{"formula": "ZrHfSe2Te2", "sg": "P2/m", "xc": "HSE06+D3(BJ)", "formation energy [eV/atom]": -1.26}
{"formula": "Sr2NiCuP2", "sg": "P-6m2", "xc": "DFT-PBEsol", "elastic constant C33 [GPa]": 120.1, "elastic constant C44 [GPa]": 42.71, "Drude plasma energy (mean over directions) [eV]": 3.452, "Drude plasma energy (in the basal plane) [eV]": 4.220, "resistivity times mean free path, ρλ (mean over directions) [10⁻¹⁶ Ω m²]": 24.85, "resistivity times mean free path, ρλ (in the basal plane) [10⁻¹⁶ Ω m²]": 16.91}
{"formula": "Sc2ZrN3", "sg": "I4/mmm", "xc": "DFT-HSE06", "remark": "without LO-TO splitting", "highest zone-center phonon [cm-1]": 590}
{"formula": "AgCu2Sn", "sg": "I-4m2", "xc": "PET-OMat-S (machine-learned potential)", "lowest optical phonon at the zone centre (negative if imaginary) [cm⁻¹]": 80.12}